Within LDA, GaCo4 in I4/m is found to have a C13 of 196.2 GPa, a C33 of 306.4 GPa, a C44 of 131.2 GPa, a maximum site-projected spin moment of 1.209 μ_B, a spin-orbit-induced magnetic anisotropy energy (positive for an easy axis) of 0.075 meV/atom and a uniaxial magnetocrystalline anisotropy constant Ku (positive for easy axis) of 1.143 MJ/m³.
Within PBEsol, Bi4Cu2Mg2Ba3 in P-3m1 (remark: without LO-TO splitting) is found to have a top zone-centre optical mode of 232 1/cm.
Within MACE-MPA-0 (machine-learned potential), AlPt3CuTi in Amm2 (remark: without LO-TO splitting) is found to have a top zone-centre optical mode of 296 1/cm.
SnCdAg2TeS2Se in Cm (+2.4% uniaxial strain along [010]) was studied in SCAN0, where its calculated bandgap energy equals 1.58 eV.
Cr3V3Ge2 in Pmm2 (+3% shear strain between [010] and [001]) was studied in LDA, where its D(E) averaged from about 0.2 eV below to about 0.2 eV above EF equals 0.487 states/eV per atom.
Na3TaF8 in C2/c (at 4 GPa) was studied in GW (G0W0@PBE), where its calculated smallest direct gap equals 9.307 eV.
Within TASK, CsBiSe2 in R3m is found to have a calculated bandgap energy of 1.94 eV.
Within r²SCAN, L10 RhV (at 6 GPa) is found to have a volume strain εV of -2.239 %.